Calculated properties

At the r²SCAN+U level, Na2PbNpI8 (P2/m) shows a theoretical least direct gap of 0.68 eV and a theoretical band gap with spin-orbit coupling of 0.58 eV. According to r²SCAN+U, monoclinic F$_{6}$KLiV (C2, No. 5) has a magnetic moment of 0.11 μB per atom. At the r²SCAN+rVV10 shifted to the HSE06 gap level, orthorhombic Cl$_{8}$Na$_{3}$Os (C222, No. 21) shows a refractive index at long wavelengths of 2.19, an electronic permittivity of 4.78, a refractive index at 589 nm of 1.90, a birefringence at long wavelengths of 0.324, a birefringence at 589 nm of 0.848 and an onset of direct absorption at 1 per μm of 0.74 eV. At the r²SCAN level, orthorhombic FePtRh (Cmcm, No. 63) shows a states at Fermi level with spin-orbit coupling of 0.63 per eV per atom and a cohesive energy with spin-orbit coupling of 5.20 eV/atom. At the r²SCAN level, LaAgAuAl2 (I-4m2) shows an electrons per atom (filled shells, Au 5d) of 9.6, a band centre from the Fermi level (filled shells, Au 5d) of -5.09 eV, an electrons per atom (filled shells, Al 3p) of 2.4 and a band centre from the Fermi level (filled shells, Al 3p) of -2.51 eV. At the r²SCAN level, monoclinic Cr$_{3}$Cu$_{2}$NbS$_{8}$ (C2, No. 5) shows a states at the Fermi level of 0.018 per eV per atom. At the r²SCAN level, MgZr2Au6 (C2/m) shows a nearest neighbours (Mg–Au) of 2.85 Å and a nearest neighbours (Zr–Au) of 2.87 Å. At the r²SCAN level, Ho3Ni6Si2 (Im-3m) shows a volume of 14.8 Å³ per atom. At the r²SCAN+rVV10 level, monoclinic ordered Zr$_{2}$Te$_{2.5}$Se$_{0.5}$ (C2/m, No. 12) shows a width of hyperbolic range of 0.32 eV and a mean interband ε2 from 800 to 2500 nm of 16. According to r²SCAN+rVV10, triclinic GaSSe (P1, No. 1) has an electrons per atom (filled shells, Ga 4s) of 1.0, a band centre from the valence band top (filled shells, Ga 4s) of -7.86 eV, an electrons per atom (filled shells, Ga 4p) of 1.7, an electrons per atom (filled shells, Se 4p) of 4.2, a band centre from the valence band top (filled shells, Se 4p) of -3.19 eV and an electrons per atom (filled shells, S 3p) of 4.6. According to r²SCAN, V2Rh3Ir3 (P-6m2) has a permittivity at 633 nm (ε1) of 7.5 and a permittivity at 633 nm (ε2) of 61. According to r²SCAN, monoclinic P$_{2}$S$_{6}$Zn (C2/c, No. 15) has an electron mass (at 24° from [101]) of 0.58 m_e, an electron mass (at 20° from [10−1]) of 0.92 m_e and an electron mass (along b) of 1.5 m_e. According to r²SCAN, Pd8Si2Te (C2/m) has a states at Fermi level with spin-orbit coupling of 0.33 per eV per atom. According to r²SCAN+rVV10, orthorhombic Bi$_{2}$Cs$_{2}$GaLi (Ibam, No. 72) has a distance to the next valence band of 0.09 eV. According to r²SCAN+rVV10, monoclinic Cd$_{2}$Fr$_{2}$STe$_{2}$ (C2/m, No. 12) has a distance to the next valence band of 0.10 eV. At the r²SCAN level, orthorhombic InRuSc (Cmcm, No. 63) shows a quadrupole coupling size (Ru) of 26.6 MHz, a highest NQR line (Ru) of 7.91 MHz, a field gradient Vzz (In) of -6.96 ×10²¹ V/m², a field gradient's asymmetry (In) of 1, a quadrupole coupling size (In) of 130 MHz and a highest NQR line (In) of 19.8 MHz. At the r²SCAN level, tetragonal Hf$_{2}$MgPt$_{2}$ (P4/mbm, No. 127) shows a mean Bader basin volume (Mg) of 7.5 Å³, a mean Bader basin volume (Hf) of 14.6 Å³ and a mean Bader basin volume (Pt) of 29.2 Å³. According to r²SCAN, YAgAuZn (F-43m) has an interband ε2 (0.5 eV) of 78, an interband ε2 (0.75 eV) of 54, an interband ε2 (1 eV) of 32, an interband ε2 (1.25 eV) of 20, an interband ε2 (1.5 eV) of 14 and an interband ε2 (2 eV) of 6.4. At the r²SCAN level, orthorhombic AuCs$_{3}$Sn$_{4}$ (Pmmn, No. 59) shows an electrons per atom (filled shells, Sn 5p) of 2.9 and a band centre from the valence band top (filled shells, Sn 5p) of -1.54 eV. At the HSE06 level, CaMn2O4 (P21/m) shows a theoretical band gap of 3.32 eV. According to r²SCAN, tetragonal Hf$_{2}$NbSi$_{2}$ (P4/mbm, No. 127) has a field gradient Vzz (Hf) of -8.95 ×10²¹ V/m², a field gradient's asymmetry (Hf) of 0.40, a quadrupole coupling size (Hf) of 729 MHz, a highest NQR line (Hf) of 154 MHz, a field gradient Vzz (Nb) of 1.36 ×10²¹ V/m² and a field gradient's asymmetry (Nb) of 0.00. According to r²SCAN, hexagonal Al$_{2}$Au$_{3}$Ti (P6$_{3}$/mmc, No. 194) has a log moment slope with log volume of 2.09 and a hydrostatic bulk modulus of 120 GPa. According to r²SCAN, tetragonal CuY$_{2}$Zn (P4/mmm, No. 123) has a states at the Fermi level of 0.70 per eV per atom. At the r²SCAN level, tetragonal Ba$_{2}$Ga$_{3}$GeIn$_{4}$ (P$\bar{4}$m2, No. 115) shows a mean Bader charge (Ba) of 1.26 e, a mean Bader charge (In) of -0.12 e, a mean Bader charge (Ga) of -0.46 e and a mean Bader charge (Ge) of -0.66 e.